Calculated properties

AlCu (space group P1̄, no. 2) (-2% strain applied along the [001] axis) was studied in DFT (LDA), where its near-Fermi-level density of states (DOS, window half-width ≈ 0.2 eV) equals 0.211 states/eV per atom.

Ag₄CuNiSn₂ (space group Pmm2, no. 25) was studied in DFT-r2SCAN, where its near-Fermi-level density of states (DOS, window half-width ≈ 0.2 eV) equals 0.327 states/eV per atom.